Computed values

A surface Zr atom (bonded to 4 O, and to Cl of the adsorbate; 0.5 Å below the adsorbate-free surface's top heavy atom) beside reacted MoO2Cl2 (split into ClMoO2 (on O and Zr) and Cl (on Zr)) on pristine (001) facet of m-ZrO₂ (coverage = 0.93/nm2) was studied in r2SCAN ΔSCF on r2SCAN+rVV10 geometries (remark: its lab check passed, but had no case like this; the surface is metastable, as it has a lower form; other products may be lower; less sure for a transition metal in a compound), where its core-level Zr 3d5/2 binding-energy shift (relative to the substrate's own line) equals 0.10 eV, its initial-state part of the Zr 3d5/2 shift (relative to the substrate's own line) equals -0.02 eV and its final-state (screening) part of the Zr 3d5/2 shift (relative to the substrate's own line) equals 0.12 eV.